At the PW91 level, a cubic elpasolite Rb2KCrF6(110) slab (9.5 Å thin film) shows an ionization potential of 4.17 eV.

According to HSE06 hybrid DFT, a sheet of Sb4Se3Te3 (remark: doubtful) has an ionization potential of 4.70 eV.

At the DFT (PBE) level, a two-dimensional (2D) nanosheet of HfSSe [#164] (3L) (remark: doubtful) shows an ionization potential of 5.86 eV.

At the DFT (PBEsol) level, an ordered In0.5Al0.5P(100) slab [#115] (14.0 Å thin film) shows an ionization potential of 5.34 eV.

At the DFT-LDA level, the (11-20) surface of InAlSb2 [P3m1] (11.2 Å film) shows an ionization potential of 4.95 eV.

At the HSE06@PBE level, a gallium phosphide(110) slab (3.9 Å thin film) shows an ionization potential of 6.07 eV. In the lab, it shows an ionisation energy of 5.98 eV (single crystal, (110) face, 1x1 surface).

At the DFT-LDA level, a norsethite BaMgC2O6(11-20) slab [#166] (10.1 Å thin film) shows an ionization potential of 6.82 eV.

According to DFT (PBE), the (110) surface of orthorhombic tridymite (silica) [#20] (4.4 Å thin film) has an ionization potential of 8.32 eV. In experiments on SiO2 (amorphous), the ionisation energy is 9.4 eV.

According to DFT (PBEsol), a Hg4ZnSeTe4(11-20) slab [#160] (9.0 Å thin film) has an ionization potential of 5.03 eV.

According to DFT (PBE), a thin film exposing the (110) face of gallium nitride (thickness ~8 Å, In replacing the outermost Ga atoms) has an ionization potential of 4.69 eV.

At the r2SCAN meta-GGA level, a two-dimensional (2D) nanosheet of WSSe [#160] (3L) (remark: doubtful) shows an ionization potential of 5.80 eV.

According to PBE+D3(BJ), an ordered InAs0.5Sb0.5(100) slab [#31] (9.1 Å thin film) has an ionization potential of 4.66 eV.

According to HSE03, a chalcopyrite zinc germanium phosphide(110) slab (5.8 Å thin film) has an ionization potential of 5.76 eV.

At the DFT (PBE) level, a Zn atom occupying a Hg lattice site (Zn_Hg) (site 2 of 2) in a sheet of Hg6Si2O7 (Zn doping level: 16.7%) shows an ionization potential of 5.58 eV.

According to HSE06@PBE, a sheet of Mg2ClBr3 [P2/m] (1 layer) has an ionization potential of 8.12 eV.

According to RPBE, the (100) surface of In2SeS [Pmn21] (6.0 Å film) has an ionization potential of 5.26 eV.